formula; system; functional; remark; isotropic hyperfine parameter for ⁶⁹Ga [MHz]; principal hyperfine parameter Aii(⁶⁹Ga), smallest by absolute value [MHz]; principal ⁶⁹Ga hyperfine coupling constant of intermediate magnitude [MHz]; largest-magnitude principal value of the ⁶⁹Ga hyperfine tensor [MHz]
amorphous Ga-Zn oxide (Ga:Zn = 5:1); "Ga atom (neighbours O at 1.83, 1.85, 1.86 and 1.89 Å; nearest metal Zn at 3.12 Å; 2.65 Å from the defect) at interstitial H (charge 0; as unbonded H; nearest metals Zn at 2.4 Å, Ga at 2.6 Å, Ga at 2.7 Å, Ga at 2.7 Å and Ga at 2.8 Å)"; HSE06 on r²SCAN geometries; "a learned potential made the glass; this method's Ga and In couplings were 30 to 70% too small in two measured radicals; the isotropic part lacks core polarization; this form is never the stable one in HSE06"; -30.5; -29.4; -30.6; -31.4
amorphous Ga-Zn-O with Ga:Zn = 2:1; "Ga atom (neighbours O at 1.80, 1.81, 1.90 and 1.96 Å; nearest metal Zn at 2.89 Å; 4.81 Å from the defect) at an O vacancy (charge +1; the missing O was bonded to 2 Ga and 1 Zn; nearest metals Ga at 1.7 Å, Zn at 2.3 Å, Ga at 3.1 Å, Ga at 3.3 Å and Ga at 3.4 Å)"; r²SCAN; "not checked against measurements; a learned potential made the glass; it may ionize in a larger cell; this method's Ga and In couplings were 30 to 70% too small in two measured radicals; the isotropic part lacks core polarization; this form is never the stable one in HSE06"; 67.2; 66.2; 66.4; 69.2
amorphous In-Ga oxide (In:Ga = 1:5); "Ga atom (neighbours O at 1.84, 1.84, 1.85 and 1.87 Å; nearest metal Ga at 3.06 Å; 4.77 Å from the defect) at an O vacancy with one H 3.1 Å away (charge 0; as a hydroxyl; the missing O was bonded to 1 In and 2 Ga; the metals nearest to the vacant site are Ga at 1.5 Å, Ga at 1.5 Å, Ga at 3.0 Å, In at 3.0 Å and In at 3.4 Å)"; HSE06 on r²SCAN geometries; "not checked against measurements; a learned potential made the glass; this method's Ga and In couplings were 30 to 70% too small in two measured radicals; the isotropic part lacks core polarization; this form is never the stable one in HSE06"; 125; 122; 123; 130
Ga2O3 in the amorphous state; "Ga atom (neighbours O at 1.85 and 1.88 Å; H at 1.71 Å; nearest metal Ga at 3.01 Å; 1.71 Å from the defect) with the most spin in its sphere at an O vacancy holding one H (charge 0; as H on metal; the missing O was bonded to 3 Ga; nearest metals Ga at 1.9 Å, Ga at 2.2 Å, Ga at 2.3 Å, Ga at 3.0 Å and Ga at 3.5 Å)"; HSE06 on r²SCAN geometries; "not checked against measurements; a learned potential made the glass; this method's Ga and In couplings were 30 to 70% too small in two measured radicals; the isotropic part lacks core polarization; this form is never the stable one in HSE06"; 4361; 4279; 4283; 4519